Computed values

r2SCAN+U run on NiMn15O32 in R-3m finished: electron mass (in the ab plane) = 2.9 m_e, electron mass (along c) = 2.0 m_e
r2SCAN meta-GGA run on La2BiRhO6 in P21/c finished: electron mass (along a) = 0.45 m_e, electron mass (along b) = 0.67 m_e, electron mass (normal to the ab plane) = 29 m_e